DFT results

Within HSE06 ΔSCF on r2SCAN geometries, the metal atom (of those within 4 Å) whose 1s level changes most at an O vacancy (charge +2) in amorphous In-Ga-Zn oxide (In:Ga:Zn = 3:2:1) (remark: not checked against measurements; a learned potential made the glass; some sites include a lasting rearrangement of the glass) is found to have a scatter (1σ) of the core-level Ga 2p binding-energy shift (over 9 sites where that is Ga) of 0.52 eV.
The nearest metal to an H on metal at an O vacancy holding two H (charge +2) in amorphous Ga-Zn oxide (Ga:Zn = 2:1) was studied in LAK ΔSCF on r2SCAN geometries (remark: not checked against measurements; a learned potential made the glass; most sites include a lasting rearrangement of the glass), where its scatter (1σ) of the core-level Ga 2p binding-energy shift (over 7 sites where that is Ga) equals 0.32 eV.
The metal atom (of those within 4 Å) whose 1s level changes most at interstitial H (charge +1) in amorphous In-Ga oxide (In:Ga = 1:5) was studied in r2SCAN ΔSCF (remark: not checked against measurements; a learned potential made the glass; some sites include a lasting rearrangement of the glass), where its scatter (1σ) of the core-level Ga 2p binding-energy shift (over 24 sites where that is Ga) equals 0.27 eV and its scatter (1σ) of the core-level In 3d binding-energy shift (over 8 sites where that is In) equals 0.25 eV.